Simulation summary

clean platinum (111) surface, ordered monolayer of the phosphonic acid C7H9O3P (R-PO(OH)2 → RPO3H* + ½ H2, R = benzyl), 5 × 10¹⁴ molecules/cm², 2 per cell by rev-vdW-DF2 (remark: not checked against measurements) => reaction energy per molecule relative to the uncoated surface and gas-phase molecules (negative = favorable) -0.91 eV, area-normalised energy of reaction between the uncoated substrate and the vapour (negative when exothermic) -4.5 eV/nm², work function of the bare surface 5.97 eV
clean aluminum (111) surface, ordered monolayer of the thiol C11H24OS (R-SH → RS* + ½ H2, R = 11-hydroxyundecyl), 4.15 × 10¹⁴ molecules/cm², 2 per cell by BEEF-vdW on rev-vdW-DF2 geometries (remark: not checked against measurements; a thicker slab binds a little more weakly) => reaction energy per molecule relative to the uncoated surface and gas-phase molecules (negative = favorable) -1.83 eV
bare (110) surface of RuAl, ordered monolayer of the thiol C2H6S (R-SH → RS* + ½ H2, R = ethyl), 5.32 × 10¹⁴ molecules/cm², 2 per cell by optB88-vdW on rev-vdW-DF2 geometries (remark: not checked against measurements; r2SCAN+rVV10's magnetism here may be an artefact) => reaction energy per molecule relative to the uncoated surface and gas-phase molecules (negative = favorable) -2.10 eV
bare Ag(111), ordered monolayer of the alcohol C10H5F17O (R-OH → RO* + ½ H2, R = 1H,1H,2H,2H-perfluorodecyl), 2.78 molecules per nm², 1 per cell by rev-vdW-DF2 (remark: not checked against measurements) => reaction energy per molecule relative to the uncoated surface and gas-phase molecules (negative = favorable) -0.44 eV, area-normalised energy of reaction between the uncoated substrate and the vapour (negative when exothermic) -1.2 eV/nm², work function of the bare surface 4.77 eV
bare Ti(0001), ordered monolayer of the phosphonic acid C18H39O3P (R-PO(OH)2 → RPO3H* + ½ H2, R = octadecyl), 3.85 molecules per nm², 2 per cell by rev-vdW-DF2 (remark: not checked against measurements; r2SCAN+rVV10's magnetism here may be an artefact; a packing that reacted further is lower, so the layer may not last; without spin, though the layer may be magnetic) => reaction energy per molecule relative to the uncoated surface and gas-phase molecules (negative = favorable) -5.02 eV, area-normalised energy of reaction between the uncoated substrate and the vapour (negative when exothermic) -19.3 eV/nm²
bare (110) surface of NiAl, ordered monolayer of the amine C12H27N (R-NH2 → RNH2*, R = dodecyl), 4.33 × 10¹⁴ molecules/cm², 1 per cell by r2SCAN+rVV10 on rev-vdW-DF2 geometries (remark: not checked against measurements) => reaction energy per molecule relative to the uncoated surface and gas-phase molecules (negative = favorable) -1.71 eV, work function of the bare surface 4.90 eV
bare (10-10) surface of AlN, ordered monolayer of the carboxylic acid C13H23F3O2 (R-COOH → RCOO* + H*, R = 12,12,12-trifluorododecyl, H* on a surface anion), 2.59 × 10¹⁴ molecules/cm², 2 per cell by optB88-vdW on rev-vdW-DF2 geometries (remark: not checked against measurements) => reaction energy per molecule relative to the uncoated surface and gas-phase molecules (negative = favorable) -5.93 eV
bare TiO2(110) in the rutile structure, ordered monolayer of the sulfonic acid C4H10O3S (R-SO3H → RSO3* + H*, R = butyl, H* on a surface anion), 2.61 × 10¹⁴ molecules/cm², 1 per cell by rev-vdW-DF2 (remark: not checked against measurements; sensitive to the slab's thickness) => reaction energy per molecule relative to the uncoated surface and gas-phase molecules (negative = favorable) -2.45 eV, area-normalised energy of reaction between the uncoated substrate and the vapour (negative when exothermic) -6.4 eV/nm²
clean β-Mo2N-structure W2N(001), tetragonal phase, ordered monolayer of the amine C4H11N (R-NH2 → RNH2*, R = butyl), 3.64 × 10¹⁴ molecules/cm², 2 per cell by optB88-vdW on rev-vdW-DF2 geometries (remark: not checked against measurements; the uncoated surface has a lower, rebuilt form) => reaction energy per molecule relative to the uncoated surface and gas-phase molecules (negative = favorable) -1.72 eV
bare (110) surface of RuO2, ordered monolayer of the sulfonic acid C6H6O3S (R-SO3H → RSO3* + H*, R = phenyl, H* on a surface anion), 5.1 × 10¹⁴ molecules/cm², 2 per cell by BEEF-vdW on rev-vdW-DF2 geometries (remark: not checked against measurements; r2SCAN+rVV10's magnetism here may be an artefact; not every molecule is bonded to the surface; without spin, though the layer may be magnetic) => reaction energy per molecule relative to the uncoated surface and gas-phase molecules (negative = favorable) -1.46 eV
bare tetragonal SrTiO3(001), TiO2-ended, ordered monolayer of the sulfonic acid C4H10O3S (R-SO3H → RSO3* + H*, R = butyl, H* on a surface anion), 4.95 × 10¹⁴ molecules/cm², 3 per cell by rev-vdW-DF2 (remark: not checked against measurements) => reaction energy per molecule relative to the uncoated surface and gas-phase molecules (negative = favorable) -2.27 eV, area-normalised energy of reaction between the uncoated substrate and the vapour (negative when exothermic) -11.2 eV/nm²
bare Cu(110), ordered monolayer of the thiol C12H26S (R-SH → RS* + ½ H2, R = dodecyl), 5.58 molecules per nm², 1 per cell by rev-vdW-DF2 (remark: not checked against measurements; without the metal adatoms that real thiolates bind; a thicker slab binds a little more weakly) => reaction energy per molecule relative to the uncoated surface and gas-phase molecules (negative = favorable) -2.41 eV, area-normalised energy of reaction between the uncoated substrate and the vapour (negative when exothermic) -13.4 eV/nm²
bare SnO2(110) in the rutile structure, ordered monolayer of the phosphonic acid C12H27O3P (R-PO(OH)2 → RPO3H* + H*, R = dodecyl, H* on a surface anion), 3.11 × 10¹⁴ molecules/cm², 2 per cell by BEEF-vdW on rev-vdW-DF2 geometries (remark: not checked against measurements; sensitive to the slab's thickness; a proton has passed between the heads, so the equation gives their average form) => reaction energy per molecule relative to the uncoated surface and gas-phase molecules (negative = favorable) -3.48 eV
bare (100) surface of MgO, ordered monolayer of the thiol C8H18S (R-SH → RS* + H*, R = octyl, H* on a surface anion), 3.25 × 10¹⁴ molecules/cm², 2 per cell by r2SCAN+rVV10 on rev-vdW-DF2 geometries (remark: not checked against measurements; protons moved, so the layer isn't quite the equation's product) => reaction energy per molecule relative to the uncoated surface and gas-phase molecules (negative = favorable) -1.23 eV
bare Ir(111), ordered monolayer of the carboxylic acid C13H23F3O2 (R-COOH → RCOO* + ½ H2, R = 12,12,12-trifluorododecyl), 4.49 molecules per nm², 2 per cell by optB88-vdW on rev-vdW-DF2 geometries (remark: not checked against measurements; a thicker slab probably binds a little more strongly) => reaction energy per molecule relative to the uncoated surface and gas-phase molecules (negative = favorable) -2.27 eV
clean tantalum (110) surface, ordered monolayer of the thiol C7H8S (R-SH → RS* + ½ H2, R = benzyl), 5.21 × 10¹⁴ molecules/cm², 2 per cell by r2SCAN+rVV10 on rev-vdW-DF2 geometries (remark: not checked against measurements) => reaction energy per molecule relative to the uncoated surface and gas-phase molecules (negative = favorable) -3.15 eV, work function of the bare surface 5.02 eV